Simulation summary

bare C54-TiSi2(001), surface Ti atom (bonded to H and 8 Si; 0.1 Å below the adsorbate-free surface's top heavy atom) beside reacted HCl (split into Cl (on Ti) and H (on Si and Ti)), coverage 0.64 per nm² by RPBE ΔSCF on r2SCAN+rVV10 geometries (remark: its lab check passed, but had no case like this; the thin slab distorts; the surface is metastable, as it has a lower form; includes a rearrangement of the slab; other products may be lower) => core-level Ti 2p3/2 binding-energy shift (relative to the substrate's own line) 0.46 eV
bare (100) face of TiN, surface Ti atom (bonded to 5 N, and to C of the adsorbate; 0.1 Å below the adsorbate-free surface's top heavy atom; one of 2 alike) beside intact adsorbed benzaldehyde, θ = 0.86 nm⁻² by RPBE ΔSCF on r2SCAN+rVV10 geometries (remark: its lab check passed, but had no case like this) => core-level Ti 2p3/2 binding-energy shift (relative to the substrate's own line) 0.12 eV